Calculations on Ca2MgSi2O7 (P-421m) with r²SCAN+rVV10, averaged at 300 K yield a direction-averaged hole mass of 4.21 m_0.
With r²SCAN, averaged at 300 K, over all directions, we obtain for normal spinel Al2MgO4 a direction-averaged hole mass of 3.73 m_0.
With a calculation of effective masses (r²SCAN on HSE06's structure, without spin-orbit coupling), we obtain for Mg2GeO4 (Pnma) a direction-averaged hole mass of 2.49 m_0, a hole effective mass in the lightest direction of 1.63 m_0, a highest hole effective mass in any crystal direction of 5.53 m_0, a hole DOS mass of 2.85 m_0, a separation ΔE between the top valence band and the next lower band at the hole band edge of 0.06 eV and a smallest separation ΔE_min to the next band for near-edge hole states of 0.00 eV.
With r²SCAN+rVV10, without spin-orbit coupling, averaged at 300 K, over all directions, we obtain for BiS3Sc (No. 161) a direction-averaged hole mass of 1.01 m_0.
With r²SCAN+rVV10, averaged at 300 K, we obtain for CdI3Tl (No. 62) a direction-averaged hole mass of 1.01 m_0.